r2SCAN+SOC run on LaPdSn (P-62m), (10-10) surface, 6.6 Å film (remark: doubtful) finished: density of states N(E) averaged over approximately EF ± 0.2 eV = 0.687 states/eV per atom
PBEsol run on Pb8S5Se3 (Pm), neutral Pb vacancy (site 1 of 8), 32-atom cell, from the pure elements finished: E_form = 2.28 eV
HSE06 run on monoclinic SrHOI (C2/m, monoclinic), Br replacing I (BrI), 12.5% Br doping finished: unit-cell parameter a = 12.15 Å, cell length b = 4.388 Å, c-axis lattice parameter = 7.600 Å, ⟨d⟩ from the doped site to its 2 NNs = 3.227 Å, volume change per atom = -1.442 %
PBEsol run on hexagonal Ni4YbB (P6/mmm, hexagonal), Pd replacing Ni (PdNi) (6-fold site), 1-in-24 replacement finished: spin polarization near EF = -2.90 %
PBEsol run on rhombohedral Zn3Cd2S3Se2(11-20) surface (R3m, rhombohedral), 6.0 Å thick finished: computed bandgap energy = 1.88 eV
rVV10 run on orthorhombic LaAt3 (Cmcm, orthorhombic), two-dimensional crystal, layer count 2 finished: ionisation energy = 5.48 eV
optB88-vdW run on rhombohedral Au3Sb2 (R-3m, rhombohedral), Pb replacing Sb (PbSb), 1-in-14 replacement (remark: doubtful: it includes the strain energy of another functional's geometry) finished: ΔE_sub = -0.12 eV
LDA run on triclinic AlGe19Si4 (P1, triclinic) finished: computed energy gap between occupied and unoccupied states = 0.000 eV
HSE06 run on Ag2CuInSe4 (I-42m), (100) surface, 3.6 Å film (remark: doubtful: this k-mesh is coarse for a metal) finished: CBM depth below vacuum = 5.50 eV
GAM run on monoclinic ZnAg2F5 (Cc, monoclinic), In replacing Zn (InZn), 1-in-4 replacement (remark: doubtful: the average over energy may be far from the value at the Fermi level itself, and can even change the other way) finished: density of states N(E) averaged over approximately EF ± 0.4 eV = 0.473 states/eV per atom
r2SCAN-L run on monoclinic Zr4CO (P2/m, monoclinic), neutral Zr vacancy defect (VZr) (next to 1 C and 2 O), 24-atom simulation cell finished: density of states N(E) averaged over approximately EF ± 0.4 eV = 0.747 states/eV per atom
r2SCAN run on hexagonal GaPtCa(11-20) surface (P-6m2, hexagonal), 10.7 Å thick finished: density of states N(E) averaged over approximately EF ± 0.2 eV = 0.549 states/eV per atom
r2SCAN run on orthorhombic Al4Cu2NiIr (Cmm2, orthorhombic), neutral Ni vacancy defect (VNi), 32-atom simulation cell finished: density of states N(E) averaged over approximately EF ± 0.4 eV = 0.279 states/eV per atom
r2SCAN run on tetragonal NiPtRhW(100) surface (I-4m2, tetragonal), 9.5 Å thick finished: specific surface energy = 2.95 J m⁻²
r2SCAN+SOC run on monoclinic InAu4Pd(100) surface (C2/m, monoclinic), 13.0 Å thick finished: electron work function = 4.86 eV
LDA run on Ge9S9AsSe8, two-dimensional crystal, two dopants in close proximity (remark: doubtful: it includes the strain energy of another functional's geometry) finished: energy of the pair relative to the two isolated defects = -1.233 eV
PBEsol run on tetragonal BeNaP (P4/nmm, tetragonal) finished: stiffness matrix element C13 = 25.20 GPa, stiffness matrix element C33 = 74.58 GPa, stiffness matrix element C44 = 36.36 GPa, Poisson's ratio from the Hill-averaged bulk and shear moduli = 0.210, polycrystalline longitudinal sound velocity = 6.809 km s⁻¹, transverse wave speed cT in a polycrystalline solid = 4.124 km s⁻¹
PBEsol run on SrNbO3 (R-3c), neutral Sr vacancy, 40-atom cell, from the pure elements (remark: doubtful) finished: E_form = 2.04 eV
PBEsol run on tetragonal Sn2Y2La2O (I4/mmm, tetragonal), neutral O vacancy defect (VO), 35-atom supercell, elemental reference states finished: E_form = 6.48 eV
r2SCAN run on U4Ir4TlIn (P4/m) (remark: doubtful) finished: ΔH_mix relative to U2Ir2In (P4/mbm) and U2Ir2Tl (P4/mbm) = -1.033 meV per atom
r2SCAN run on Ir2Pt2Ni (C2/m) finished: magnetic moment per atom = 0.19 Bohr magnetons per atom
PBEsol run on MgAg2GaF7 (Imma), Cl substituting for F (next to 1 Ga), 1 in 28 finished: ΔE_sub = 1.28 eV
HSE06+D3 run on triclinic CuC3NH4I (P-1, triclinic), two-dimensional crystal, 1 ML finished: vertical distance between the top and bottom atoms = 5.268 Å, unit-cell parameter a = 4.236 Å, cell length b = 9.013 Å
HSE06 run on Mn2Ga3 (P4/m), (100) surface, 9.0 Å film finished: magnetic moment per atom = 1.54 Bohr magnetons per atom